We ran rev-vdW-DF2 on H2O(ads) on Ru(0001) (1.9 CH3C5H4/nm² preadsorbed) (1.59 nm² of surface per periodic cell) (remark: this method missed its lab check on clean surfaces; the clean surface's cell may differ in width) and found that its change in adsorption energy relative to the clean surface (positive = weaker binding) is 0.08 eV.

When BH2 on acac-precovered Rh(111) (1.9 acac/nm²) (1.57 nm² cell, acac: acetylacetonate) is calculated with optB88-vdW//rev-vdW-DF2 (remark: the same calculation in rev-vdW-DF2 missed its lab check on clean surfaces; the clean surface's cell may differ in width), the change in adsorption energy relative to the clean surface (positive = weaker binding) is 0.05 eV.